Computed values

According to r2SCAN, Ag3CuSe2 (silver copper selenide) (I4132) has an electron effective mass for density of states calculations of 0.11 m₀, a conduction-band effective DOS at 300 K of 8.6e+17 per cm³, a gap to the next-higher conduction band of 0.70 eV, a hole mass of 0.68 m₀, a mdh* of 1.1 m₀ and a hole effective density of states (Nv) at 300 K of 2.7e+19 per cm³.

According to r2SCAN, Na2GeS3 (P21/c) has an electron effective mass for density of states calculations of 0.60 m₀, a conduction-band effective DOS at 300 K of 1.2e+19 per cm³, a gap to the next-higher conduction band of 0.25 eV, a hole mass of 1.0 m₀, a mdh* of 1.3 m₀ and a hole effective density of states (Nv) at 300 K of 3.8e+19 per cm³.

According to r2SCAN+rVV10, C9H12N2O3 (P-1) has an electron effective mass for density of states calculations of 8.5 m₀, a conduction-band effective DOS at 300 K of 6.2e+20 per cm³, a gap to the next-higher conduction band of 0.01 eV, a hole mass of 6.4 m₀, a mdh* of 11 m₀ and a hole effective density of states (Nv) at 300 K of 8.9e+20 per cm³.

At the r2SCAN+rVV10 level, Tl4Ho3PuS8 (thallium holmium plutonium sulfide) (R-3m) shows an electron effective mass for density of states calculations of 11 m₀, a conduction-band effective DOS at 300 K of 8.5e+20 per cm³, a spacing of the two lowest conduction bands in the spin channel of the CBM of 0.01 eV, a mdh* of 14 m₀, a hole effective density of states (Nv) at 300 K of 1.3e+21 per cm³ and a valence-band separation Ev1 − Ev2 within the VBM spin channel of 0.11 eV.